First-principles data

Task: estimate the transition-state theory on HSE06-D3(BJ)//r2SCAN+rVV10 result for the reaction GeCl4 → GeCl3* + Cl* on bare Si(100), with buckled dimers (p(2×2)) (1.18 nm² cell, gas at 10 Pa) (remark: r2SCAN+rVV10 missed its lab check on sticking probabilities; a lower path may exist; a lower, reacted state exists).
Answer: log10 of the net rate per site in s⁻¹ at 150 °C, for this reaction in the absence of competing ones 4.2, log10 of the net rate per site in s⁻¹ at 250 °C, for this reaction in the absence of competing ones 4.1, log10 of the net rate per site in s⁻¹ at 350 °C, for this reaction in the absence of competing ones 3.8 and log10 of the net rate per site in s⁻¹ at 450 °C, for this reaction in the absence of competing ones 3.5